Computed values

formula  system  theory  remark  result
aq. H2O2 oxidation of SiH2(GeH3)-GeH3 (Si-Ge bond, SiGe cluster model)  multistep oxidation in 1 M etchant with 3 extra explicit solvent waters  ωB97M-V/SMD//B3LYP-D4  this method missed its lab check  Gibbs energy of the reactant complex relative to the separated reactants (25 °C) 30.6 kJ/mol; Gibbs energy of the intermediate relative to the separated reactants (adduct, 25 °C) 106.2 kJ/mol; Gibbs energy of the second transition state relative to the separated reactants (Ge-O forms, Si-Ge breaks, O-O breaks and H transfer, 25 °C) 129.0 kJ/mol; Gibbs energy of the product complex relative to the separated reactants (25 °C) -393.2 kJ/mol
Si–C scission (cluster: Si(CH3)3-CH3, model for: low-k OSG, etchant: HF, solvent: water)  adduct-free direct pathway, 1 M etchant, 3 added explicit waters  DLPNO-CCSD(T)/CBS//B3LYP-D4 plus ωB97M-V/SMD solvation  this method missed its lab check  Gibbs energy of the reactant complex relative to the separated reactants (25 °C) 29.6 kJ/mol; Gibbs energy of the first transition state relative to the separated reactants (H transfer, 25 °C) 173.4 kJ/mol; Gibbs energy of the intermediate relative to the separated reactants (with the bond whole, 25 °C) 157.8 kJ/mol; Gibbs energy of the second transition state relative to the separated reactants (Si-F forms and Si-C breaks, 25 °C) 164.8 kJ/mol; Gibbs energy of the product complex relative to the separated reactants (25 °C) -92.8 kJ/mol
breaking of the Al-N bond in a cluster model of AlN, Al(OH)2(H2O)-NHAl(OH)2(H2O), on reaction with OH⁻ in the aqueous phase  3 additional explicit water molecules, 1 M etchant, hydrolysis  ωB97M-V/C-PCM//B3LYP-D4  this method missed its lab check; includes the metal's uptake of water; the metal may hold too few waters; forms with a further bridge, which can be much lower, were left out  Gibbs energy of the reactant complex relative to the separated reactants (25 °C) -66.7 kJ/mol; Gibbs energy of the transition state relative to the separated reactants (Al-N breaks, 25 °C) -28.0 kJ/mol; Gibbs energy of the product complex relative to the separated reactants (25 °C) -99.2 kJ/mol
the aqueous cleavage of the Si-O bond of Si(OSiH3)(OH)2-OSiH3 (a cluster model of SiO2) by H3PO4  3 further explicit waters, etchant at 1 mol/L, associative path  ωB97M-V/C-PCM//B3LYP-D4  this method missed its lab check  Gibbs energy of the reactant complex relative to the separated reactants (25 °C) 19.0 kJ/mol; Gibbs energy of the first intermediate relative to the separated reactants (adduct, 25 °C) 53.2 kJ/mol; Gibbs energy of the second transition state relative to the separated reactants (H transfer, 25 °C) 69.9 kJ/mol; Gibbs energy of the second intermediate relative to the separated reactants (adduct, 25 °C) 63.0 kJ/mol; Gibbs energy of the product complex relative to the separated reactants (25 °C) 23.6 kJ/mol
reaction of H2SO4 with Al(OH)2(H2O)–NHAl(OH)2(H2O) (model compound for AlN) that cleaves the Al–N linkage in aqueous solution  microsolvated by 3 additional H2O, c(preassociated etchant) = 1 mol/L, entering ligand first adds to the metal center  ωB97M-V/C-PCM//B3LYP-D4  this method missed its lab check; includes the metal's uptake of water; the metal may hold too few waters; forms with a further bridge, which can be much lower, were left out  Gibbs energy of the reactant complex relative to the separated reactants (25 °C) -47.1 kJ/mol; Gibbs energy of the first transition state relative to the separated reactants (Al-O forms and H transfer, 25 °C) -42.2 kJ/mol; Gibbs energy of the intermediate relative to the separated reactants (with the bond whole and a new group other than water on the metal, 25 °C) -119.0 kJ/mol; Gibbs energy of the second transition state relative to the separated reactants (Al-N breaks, 25 °C) -25.3 kJ/mol; Gibbs energy of the product complex relative to the separated reactants (25 °C) -113.3 kJ/mol
aqueous-phase rupture of the Si–O linkage by H2O in hafnium silicate modeled as the cluster Si(OH)3-OHf(OH)3  associative mechanism, in pure water, 3 extra water molecules treated explicitly  PBE0-D3(BJ)/SMD//B3LYP-D4  this method missed its lab check; includes the metal's uptake of water; the metal may hold too few waters; forms with a further bridge, which can be much lower, were left out  Gibbs energy of the reactant complex relative to the separated reactants (25 °C) -40.6 kJ/mol; Gibbs energy of the first transition state relative to the separated reactants (Si-O forms and H transfer, 25 °C) 35.9 kJ/mol; Gibbs energy of the intermediate relative to the separated reactants (adduct, 25 °C) 13.1 kJ/mol; Gibbs energy of the second transition state relative to the separated reactants (Si-O breaks, 25 °C) 26.4 kJ/mol; Gibbs energy of the product complex relative to the separated reactants (25 °C) -13.0 kJ/mol
Si-N cleavage by F⁻(aq) + NH4⁺(aq) in Si(OH)3-NHSiH3 (SiN cluster model)  associative reaction path, 1 M etchant as a preformed complex, 3 added explicit waters  r²SCAN-D4/SMD//B3LYP-D4  this method missed its lab check  Gibbs energy of the reactant complex relative to the separated reactants (25 °C) 0.0 kJ/mol; Gibbs energy of the first transition state relative to the separated reactants (Si-F forms, 25 °C) 34.6 kJ/mol; Gibbs energy of the first intermediate relative to the separated reactants (adduct, 25 °C) 22.2 kJ/mol; Gibbs energy of the second transition state relative to the separated reactants (H transfer, 25 °C) 29.4 kJ/mol; Gibbs energy of the second intermediate relative to the separated reactants (adduct, 25 °C) 14.9 kJ/mol; Gibbs energy of the product complex relative to the separated reactants (25 °C) -13.1 kJ/mol
aqueous-phase scission of the hafnium–oxygen bond in Hf(OH)2F-OHf(OH)3 (a molecular model for HfO2) by H2O2 (whose oxygen–oxygen bond stays intact)  with 3 extra explicit water molecules and 1 M etchant, route where the new group first attaches to the metal  r²SCAN-D4/SMD//B3LYP-D4  this method missed its lab check; includes the metal's uptake of water; the metal may hold too few waters; forms with a further bridge, which can be much lower, were left out  Gibbs energy of the reactant complex relative to the separated reactants (25 °C) -63.0 kJ/mol; Gibbs energy of the first intermediate relative to the separated reactants (with the bond whole and a new group other than water on the metal, 25 °C) -81.0 kJ/mol; Gibbs energy of the second intermediate relative to the separated reactants (with the bond whole and a new group other than water on the metal, 25 °C) -121.0 kJ/mol; Gibbs energy of the third transition state relative to the separated reactants (2 H transfers, 25 °C) -78.6 kJ/mol; Gibbs energy of the third intermediate relative to the separated reactants (with the bond whole and a new group other than water on the metal, 25 °C) -73.9 kJ/mol; Gibbs energy of the fourth intermediate relative to the separated reactants (with the bond whole and a new group other than water on the metal, 25 °C) -74.5 kJ/mol
the aqueous oxidation of the Ge-H bond of GeH(GeH3)(OH)-H (a cluster model of germanium) by HO2⁻  3 further explicit waters, etchant at 1 mol/L, multistep oxidation  PBE0-D3(BJ)/SMD//B3LYP-D4  this method missed its lab check  Gibbs energy of the reactant complex relative to the separated reactants (25 °C) 10.4 kJ/mol; Gibbs energy of the intermediate relative to the separated reactants (adduct, 25 °C) 18.7 kJ/mol; Gibbs energy of the second transition state relative to the separated reactants (H-O forms, Ge-H breaks and O-O breaks, 25 °C) 99.2 kJ/mol; Gibbs energy of the product complex relative to the separated reactants (25 °C) -358.0 kJ/mol
the aqueous cleavage of the Si-O bond of SiF3-OSi(OH)F2 (a cluster model of SiO2) by HF  3 further explicit waters, etchant at 1 mol/L, associative path  LC-ωPBE-D3(BJ)/SMD//B3LYP-D4  this method missed its lab check  Gibbs energy of the reactant complex relative to the separated reactants (25 °C) 20.6 kJ/mol; Gibbs energy of the first transition state relative to the separated reactants (Si-F forms and H transfer, 25 °C) 25.4 kJ/mol; Gibbs energy of the first intermediate relative to the separated reactants (adduct, 25 °C) -10.9 kJ/mol; Gibbs energy of the second transition state relative to the separated reactants (Si-O forms, 25 °C) 10.9 kJ/mol; Gibbs energy of the second intermediate relative to the separated reactants (adduct, 25 °C) 6.4 kJ/mol; Gibbs energy of the third intermediate relative to the separated reactants (adduct, 25 °C) -5.7 kJ/mol
HF attack on SiH2(OSiH3)–OSiH3 (molecular model of hydridosilsesquioxane) in water with cleavage of the Si–O bond  extra explicit waters: 3, etchant: 1 M, mechanism: associative  ωB97M-V/SMD//B3LYP-D4  this method missed its lab check  Gibbs energy of the reactant complex relative to the separated reactants (25 °C) 33.0 kJ/mol; Gibbs energy of the first transition state relative to the separated reactants (Si-F forms and 2 H transfers, 25 °C) 50.9 kJ/mol; Gibbs energy of the intermediate relative to the separated reactants (adduct, 25 °C) 46.7 kJ/mol; Gibbs energy of the second transition state relative to the separated reactants (Si-O breaks and 2 H transfers, 25 °C) 47.3 kJ/mol; Gibbs energy of the product complex relative to the separated reactants (25 °C) 23.9 kJ/mol
aqueous Ge-H bond oxidation with AcOOH as the oxidant in the GeH(SiH3)F-H cluster used to model SiGe  multistep oxidation in 1 M etchant with 3 extra explicit solvent waters  PBE0-D3(BJ)/SMD//B3LYP-D4  this method missed its lab check  Gibbs energy of the reactant complex relative to the separated reactants (25 °C) 23.4 kJ/mol; Gibbs energy of the intermediate relative to the separated reactants (adduct, 25 °C) 20.9 kJ/mol; Gibbs energy of the second transition state relative to the separated reactants (Ge-O forms, H-O forms, Ge-H breaks and O-O breaks, 25 °C) 102.0 kJ/mol; Gibbs energy of the product complex relative to the separated reactants (25 °C) -361.6 kJ/mol
Si–Si scission by HCl(aq) in SiH3-SiH3 (Si cluster model)  3 more waters included explicitly, 1 mol dm⁻³ etchant with its components already associated, proceeds directly with no adduct  DLPNO-CCSD(T)/CBS//B3LYP-D4 plus ωB97M-V/SMD solvation  this method missed its lab check  Gibbs energy of the reactant complex relative to the separated reactants (25 °C) 30.5 kJ/mol; Gibbs energy of the transition state relative to the separated reactants (Si-Cl forms, Si-Si breaks and H transfer, 25 °C) 137.7 kJ/mol
aqueous Si–N hydrolysis of the Si(NH2)2(OH)-NHSiH3 cluster model of SiN_x with water as the attacking species  associative mechanism, in pure water, 3 extra water molecules treated explicitly  ωB97M-V/C-PCM//B3LYP-D4  this method missed its lab check  Gibbs energy of the reactant complex relative to the separated reactants (25 °C) 35.6 kJ/mol; Gibbs energy of the first transition state relative to the separated reactants (Si-O forms, 25 °C) 70.3 kJ/mol; Gibbs energy of the first intermediate relative to the separated reactants (adduct, 25 °C) 68.7 kJ/mol; Gibbs energy of the second intermediate relative to the separated reactants (adduct, 25 °C) 0.7 kJ/mol; Gibbs energy of the third transition state relative to the separated reactants (H transfer, 25 °C) 36.8 kJ/mol; Gibbs energy of the third intermediate relative to the separated reactants (adduct, 25 °C) 37.1 kJ/mol
aqueous-phase scission of the silicon–oxygen bond in Si(OH)2F-OSiH3 (a molecular model for SiO2) by H2O2 (whose oxygen–oxygen bond stays intact)  extra explicit waters: 3, etchant: 1 M, mechanism: associative  ωB97M-V/SMD//B3LYP-D4  this method missed its lab check  Gibbs energy of the reactant complex relative to the separated reactants (25 °C) 17.3 kJ/mol; Gibbs energy of the first intermediate relative to the separated reactants (adduct, 25 °C) 58.5 kJ/mol; Gibbs energy of the second transition state relative to the separated reactants (H transfer, 25 °C) 77.6 kJ/mol; Gibbs energy of the second intermediate relative to the separated reactants (adduct, 25 °C) 72.5 kJ/mol; Gibbs energy of the third transition state relative to the separated reactants (Si-O breaks, 25 °C) 76.1 kJ/mol; Gibbs energy of the product complex relative to the separated reactants (25 °C) 48.3 kJ/mol
H3O⁺-assisted hydrolysis of Sn(OH)3–OSn(OH)3 (a cluster mimicking SnO2) at the Sn–O bond in water  4 additional explicit water molecules, 1 M etchant, hydrolysis  PBE0-D3(BJ)/SMD//B3LYP-D4  this method missed its lab check; includes the metal's uptake of water; the metal may hold too few waters; forms with a further bridge, which can be much lower, were left out  Gibbs energy of the reactant complex relative to the separated reactants (25 °C) -68.6 kJ/mol; Gibbs energy of the transition state relative to the separated reactants (Sn-O breaks, 25 °C) -27.9 kJ/mol; Gibbs energy of the product complex relative to the separated reactants (25 °C) -56.8 kJ/mol
reaction of HBr with Ti(OH)3–OTi(OH)3 (model compound for TiO2) that cleaves the Ti–O linkage in aqueous solution  microsolvated by 3 additional H2O, c(preassociated etchant) = 1 mol/L, entering ligand first adds to the metal center  r²SCAN-D4/SMD//B3LYP-D4  this method missed its lab check; includes the metal's uptake of water; the metal may hold too few waters; forms with a further bridge, which can be much lower, were left out  Gibbs energy of the reactant complex relative to the separated reactants (25 °C) -22.4 kJ/mol; Gibbs energy of the first transition state relative to the separated reactants (Ti-Br forms and H transfer, 25 °C) 28.6 kJ/mol; Gibbs energy of the intermediate relative to the separated reactants (with the bond whole and a new group other than water on the metal, 25 °C) 16.6 kJ/mol; Gibbs energy of the second transition state relative to the separated reactants (Ti-O breaks, 25 °C) 35.5 kJ/mol; Gibbs energy of the product complex relative to the separated reactants (25 °C) 28.5 kJ/mol
oxidation of the Si-Si bond in the silicon cluster model Si(SiH3)2(OH)-SiH3 by H2O2 in aqueous solution  multistep oxidation in 1 M etchant with 6 extra explicit solvent waters  PBE0-D3(BJ)/SMD//B3LYP-D4  this method missed its lab check  Gibbs energy of the reactant complex relative to the separated reactants (25 °C) 15.6 kJ/mol; Gibbs energy of the first transition state relative to the separated reactants (Si-O forms and 2 H transfers, 25 °C) 78.3 kJ/mol; Gibbs energy of the intermediate relative to the separated reactants (adduct, 25 °C) 82.6 kJ/mol; Gibbs energy of the second transition state relative to the separated reactants (Si-O forms, Si-Si breaks, O-O breaks and 2 H transfers, 25 °C) 74.7 kJ/mol; Gibbs energy of the product complex relative to the separated reactants (25 °C) -475.4 kJ/mol
OH⁻-mediated Si–O bond scission in aqueous Si(OH)3-OGa(OH)2(H2O) (a molecular model of gallium silicate)  extra explicit waters: 3, etchant: 1 M, mechanism: associative  PBE0-D3(BJ)/SMD//B3LYP-D4  this method missed its lab check; includes the metal's uptake of water; the metal may hold too few waters; forms with a further bridge, which can be much lower, were left out  Gibbs energy of the reactant complex relative to the separated reactants (25 °C) -70.2 kJ/mol; Gibbs energy of the first transition state relative to the separated reactants (Si-O forms and 2 H transfers, 25 °C) 32.6 kJ/mol; Gibbs energy of the intermediate relative to the separated reactants (adduct, 25 °C) -14.9 kJ/mol; Gibbs energy of the second transition state relative to the separated reactants (Si-O breaks, 25 °C) -7.9 kJ/mol; Gibbs energy of the product complex relative to the separated reactants (25 °C) -57.5 kJ/mol
Si-N cleavage reaction in silicon nitride wet etching by aqueous HF2⁻ (model cluster Si(NH2)3-NHSiH3)  extra explicit waters: 3, etchant: 1 M, mechanism: associative  PBE0-D3(BJ)/SMD//B3LYP-D4  this method missed its lab check  Gibbs energy of the reactant complex relative to the separated reactants (25 °C) 12.8 kJ/mol; Gibbs energy of the first transition state relative to the separated reactants (Si-F forms, 25 °C) 33.9 kJ/mol; Gibbs energy of the first intermediate relative to the separated reactants (adduct, 25 °C) -21.7 kJ/mol; Gibbs energy of the second intermediate relative to the separated reactants (adduct, 25 °C) 32.4 kJ/mol; Gibbs energy of the third transition state relative to the separated reactants (H transfer, 25 °C) 35.8 kJ/mol; Gibbs energy of the third intermediate relative to the separated reactants (adduct, 25 °C) 10.4 kJ/mol
the aqueous cleavage of the Si-O bond of Si(OH)3-OSi(OH)3 (a cluster model of SiO2) by water  3 further explicit waters, in pure water, associative path  PBE0-D3(BJ)/SMD//B3LYP-D4  this method missed its lab check  Gibbs energy of the reactant complex relative to the separated reactants (25 °C) -7.2 kJ/mol; Gibbs energy of the intermediate relative to the separated reactants (adduct, 25 °C) 72.5 kJ/mol; Gibbs energy of the product complex relative to the separated reactants (25 °C) 9.0 kJ/mol
reaction of HF2⁻ with the SiGe oxide model cluster Si(OH)3-OGe(OH)3 in water that breaks the Si–O bond  extra explicit waters: 3, etchant: 1 M, mechanism: associative  ωB97M-V/SMD//B3LYP-D4  this method missed its lab check  Gibbs energy of the reactant complex relative to the separated reactants (25 °C) 4.8 kJ/mol; Gibbs energy of the first transition state relative to the separated reactants (Si-F forms and H transfer, 25 °C) 42.6 kJ/mol; Gibbs energy of the first intermediate relative to the separated reactants (adduct, 25 °C) 14.3 kJ/mol; Gibbs energy of the second transition state relative to the separated reactants (H transfer, 25 °C) 30.6 kJ/mol; Gibbs energy of the second intermediate relative to the separated reactants (adduct, 25 °C) 25.6 kJ/mol; Gibbs energy of the third transition state relative to the separated reactants (Si-O breaks, 25 °C) 28.5 kJ/mol
reaction of HCl with GeH2(OH)–TeGeH3 (model compound for GeTe) that cleaves the Ge–Te linkage in aqueous solution  3 more waters included explicitly, 1 mol dm⁻³ etchant with its components already associated, proceeds directly with no adduct  ωB97M-V/C-PCM//B3LYP-D4  this method missed its lab check  Gibbs energy of the reactant complex relative to the separated reactants (25 °C) 20.8 kJ/mol; Gibbs energy of the transition state relative to the separated reactants (Ge-Cl forms and Ge-Te breaks, 25 °C) 64.5 kJ/mol; Gibbs energy of the product complex relative to the separated reactants (25 °C) 35.3 kJ/mol
the aqueous cleavage of the Ti-N bond of Ti(OH)3-NH2 (a cluster model of the oxidised surface of a nitride of Ti) by HO2⁻ (keeping its O-O bond)  3 further explicit waters, etchant at 1 mol/L, a path on which the metal first binds the new group  ωB97M-V/SMD//B3LYP-D4  this method missed its lab check; includes the metal's uptake of water; the metal may hold too few waters  Gibbs energy of the reactant complex relative to the separated reactants (25 °C) -43.1 kJ/mol; Gibbs energy of the first transition state relative to the separated reactants (Ti-O forms, 25 °C) 1.7 kJ/mol; Gibbs energy of the intermediate relative to the separated reactants (with the bond whole and a new group other than water on the metal, 25 °C) -47.9 kJ/mol; Gibbs energy of the second transition state relative to the separated reactants (Ti-N breaks, 25 °C) -25.9 kJ/mol; Gibbs energy of the product complex relative to the separated reactants (25 °C) -61.4 kJ/mol